First-principles data

At the r2SCAN level, B11 ZrAg (P4/nmm) (-1.5% biaxial strain in the (100) plane, other dimensions held) shows a lowest optical-branch frequency at the BZ center (negative for an imaginary mode) of 131.1 cm^-1.
At the PBE level, wurtzite cadmium sulfide (+1.5% biaxial strain in the (0001) plane) shows an E(ε) − E(0) of 3.229 meV/atom and a mean biaxial stress (tension positive) of 1.280 GPa.
At the SevenNet-l3i5 (machine-learned potential) level, La<sub>2</sub>ScAlO<sub>6</sub> (P4/mmm) (at 7.5 GPa) shows a volume per atom of 11.7 Å^3/atom.
At the PBEsol level, CaGa2S4 (Cccm) (+0.75% uniaxial strain along [100]) shows a largest Ca–ligand distance in the first coordination shell of 3.010 Å and an average Poisson strain of -0.183 %.
At the PBEsol level, LiMg<sub>14</sub>SbO<sub>16</sub> (P4/mmm) shows a unit-cell parameter a of 8.552 Å, a lattice parameter c of 4.282 Å, a density of 3.844 g/cm3, an average nearest-neighbor distance of 2.059 Å, a minimum first-shell distance around Sb of 2.141 Å and a largest Sb–ligand distance in the first coordination shell of 2.239 Å.
According to PBEsol, ScGaN2 (R-3m) has an E<sub>form</sub> of -1.08 eV/atom.
At the r2SCAN level, YLiSi (P-62m) (on the lattice of YAgSi) (remark: doubtful) shows an electronic density of states near the Fermi level (within about 0.2 eV) of 0.076 states/eV per atom.
According to PBE, palladium monosilicide (PdSi) (Fm-3m) has an electronic density of states near the Fermi level (within about 0.2 eV) of 0.540 states/eV per atom, a mean carrier speed at the Fermi energy of 9.344 10⁵ m/s and a relative energy vs. the P213 polymorph of 263.9 meV/atom.
At the HSE06 level, Mn<sub>3</sub>SnN (Pm-3m) shows a theoretical energy gap of 0.00 eV.
At the rev-vdW-DF2 level, WS2 (P-3m1) shows an electronic density of states near the Fermi level (within about 0.2 eV) of 0.371 states/eV per atom, a mean carrier speed at the Fermi energy of 4.479 10⁵ m/s and an energy difference ΔE with respect to the trigonal prismatic 2H phase of 292.4 meV/atom.
According to PBEsol, Y<sub>2</sub>Sc<sub>2</sub>InN<sub>5</sub> (R3m) (-2.25% uniaxial strain along [0001], other dimensions held) has a reciprocal of the direction-averaged inverse hole effective mass of 0.582 m0, an E(ε) − E(0) of 7.529 meV/atom and a uniaxial stress (tension positive) of -8.251 GPa.
According to PBEsol, CdZnGeO<sub>4</sub> (Imma) has a volume per atom of 11.7 Å^3/atom.
At the PBEsol level, BaCaF4 (R-3m) (-0.75% biaxial strain in the (11-20) plane) shows an E(ε) − E(0) of 0.558 meV/atom and a mean biaxial stress (tension positive) of -0.702 GPa.
According to PET-MAD-S 1.6 (machine-learned potential), PbGe<sub>7</sub> (P3m1) has a modulus of rigidity (Hill average) of 30.13 GPa, a Young's modulus (Voigt–Reuss–Hill average) of 76.26 GPa, a stiffness matrix element C11 of 94.90 GPa, a stiffness matrix element C12 of 35.10 GPa, a stiffness matrix element C13 of 28.85 GPa and a stiffness matrix element C33 of 113.3 GPa.
At the r2SCAN level, K2NiF4-type Ca2SiO4 (I4/mmm) shows a reciprocal of the direction-averaged inverse hole effective mass of 1.080 m0.
According to PBEsol, TaRuCoAl (P4mm) (-0.75% biaxial strain in the (001) plane) (remark: without LO-TO splitting) has a highest phonon wavenumber at q = 0 (without LO–TO splitting) of 373 cm^-1.
According to vdW-DF-cx, Ba<sub>2</sub>SrTi<sub>3</sub>O<sub>9</sub> (Pm) (remark: doubtful) has a reciprocal of the direction-averaged inverse hole effective mass of 1.178 m0.
According to PBE, Ta2NbC3 (P-6) has a volume per atom of 12.2 Å^3/atom.
According to PET-OMat-S (machine-learned potential), TaTiSi2 (Cmmm) has a volume per atom of 15.4 Å^3/atom.
At the r2SCAN level, B1 strontium selenide (at 1 GPa) shows a melting temperature of 2695 K. Measurements on SrSe (Fm-3m) at ambient pressure find a melting point of 1873 K (phase diagram).
According to PBE+U, ZnFeF5 (P-1) has a highest spin moment of any atom of 4.430 μB.
According to PBEsol, BiAlO<sub>3</sub> (R3m) has a reciprocal of the direction-averaged inverse hole effective mass of 1.387 m0.
According to PBE, Mg<sub>3</sub>PAs (Cmme) (-1% biaxial strain in the (100) plane) has an E(ε) − E(0) of 1.752 meV/atom and a mean biaxial stress (tension positive) of -1.236 GPa.
At the PBEsol level, Tl<sub>2</sub>Ga<sub>2</sub>SbBi<sub>3</sub> (Pm) (-3.6% biaxial strain in the (001) plane) shows a volume per atom of 27.7 Å^3/atom.